Computed values

Formula	Space group	Theory	Remark	Enthalpy of mixing ΔH_mix from the C2221 end members GeSiO4 and CSiO4 [meV atom⁻¹]
GeCSi2O8	C2	optB86b-vdW	doubtful: it includes the strain energy of another functional's geometry	21.93